{"compound": "MgAl2O4 spinel", "space_group": "Fd-3m", "system": "Rh on Mg's site", "method": "r2SCAN meta-GGA", "remark": "the spin is unsure", "Rh local moment for q = +2 (PAW sphere) [μ_B]": 0.68, "Rh local moment for q = +1 (PAW sphere) [μ_B]": 1.46, "Rh local moment for q = 0 (PAW sphere) [μ_B]": 2.29, "Rh local moment for q = -1 (PAW sphere) [μ_B]": 1.65}